DFT results

trigonal CdGaGeH (P3m1); GGA-PBEsol (remark: doubtful: it includes the strain energy of another functional's geometry); E_f 0.25 eV atom⁻¹
Na9Si4 (Cmcm); PET-OMat-S (machine-learned potential); E_f 0.07 eV atom⁻¹
orthorhombic CoPt2Ni2 (Imm2); r²SCAN+rVV10 (remark: doubtful: it includes the strain energy of another functional's geometry); E_f -0.06 eV atom⁻¹
orthorhombic InTaO4 (indium tantalate) (Cmmm); r²SCAN (remark: doubtful: it includes the strain energy of another functional's geometry); E_f -2.60 eV atom⁻¹
tetragonal BaMnAsBi (I4/mmm); GGA-PBEsol; E_f -0.59 eV atom⁻¹
monoclinic ordered Co2Hf0.5Zr0.5Si2 (C2/m); PBE+rVV10L (remark: doubtful: it includes the strain energy of another functional's geometry); E_f -0.80 eV atom⁻¹
hexagonal ordered Ge1.5Sn1.5N4 (P-6); PET-OMat-S (machine-learned potential); E_f 0.12 eV atom⁻¹
monoclinic Ge4C (C2/m); LDA; E_f 0.38 eV atom⁻¹
GaB5N4P2 (Amm2); LDA (remark: doubtful: it includes the strain energy of another functional's geometry); E_f -0.39 eV atom⁻¹
trigonal ordered Sn0.75Ge0.25S0.5Se1.5 (P-3m1); PET-OMAD-S+D3(BJ) (machine-learned potential); E_f -0.36 eV atom⁻¹
monoclinic ordered In0.5Al1.5O3 (Cm); LDA (remark: doubtful: it includes the strain energy of another functional's geometry); E_f -2.84 eV atom⁻¹
GeSn2N4 (I-42d); PET-MAD-S 1.6 (machine-learned potential); E_f 0.10 eV atom⁻¹